Formula & System & Method & Remark & Result \\
\hline
the aqueous cleavage of the Si-F bond of Si(SiH3)3-F (a cluster model of silicon after a halogen's etch) by water & 6 further explicit waters, in pure water, associative path & ωB97M-V/C-PCM//B3LYP-D4 & this method missed its lab check; the change with temperature is unreliable & log10 of the Eyring rate per bond in s⁻¹ (80 °C, in pure water) 0.9; log10 of the Eyring rate per bond in s⁻¹ (160 °C, in pure water) 1.4 \\
aqueous Si–O hydrolysis (cluster: Si(OSiH$_3$)(OH)$_2$-OSiH$_3$, model for: SiO$_2$, reagent: H2O, assisting species: H$_3$PO$_4$) & 3 further explicit waters, etchant at 1 mol/L, associative path & ωB97M-V/C-PCM//B3LYP-D4 & this method missed its lab check; the change with temperature is unreliable & log10 of the Eyring rate per bond in s⁻¹ (80 °C, 1 mol/L of etchant) -2.5; log10 of the Eyring rate per bond in s⁻¹ (160 °C, 1 mol/L of etchant) -1.9 \\
aqueous cleavage of the B-O bond of B(OH)2-OPO(OH)2 (a cluster model of borophosphosilicate glass) by HF2⁻ & 3 further explicit waters, etchant at 1 mol/L, associative path & r2SCAN-D4/SMD//B3LYP-D4 & this method missed its lab check; the change with temperature is unreliable & log10 of the Eyring rate per bond in s⁻¹ (80 °C, 1 mol/L of etchant) 8.0 \\
aqueous cleavage of the Si-Si bond of SiH(OH)-SiH2 in the ring SiH(OH)(SiH2)3 (a cluster model of amorphous silicon) by HF2⁻ & 3 further explicit waters, etchant at 1 mol/L, associative path & r2SCAN-D4/SMD//B3LYP-D4 & this method missed its lab check; the change with temperature is unreliable & log10 of the Eyring rate per bond in s⁻¹ (80 °C, 1 mol/L of etchant) 5.4 \\